Calculated properties

ZrCo2H4 (space group I41/a, #88) was studied in PBE, where its total magnetic moment per atom equals 0.3 μB/atom.
Within HSE06, MgNiO2 (space group C2/m, #12) (-0.75% biaxial strain in the (001) plane) is found to have a total magnetic moment per atom of 0.5 μB/atom.
TaMnPb2Si2 (space group C2/m, #12) was studied in PBE, where its total magnetic moment per atom equals 0.6 μB/atom.
Within PBE+U, Gd2Co15Ga2 (space group R-3m) is found to have a total magnetic moment per atom of 0.4 μB/atom.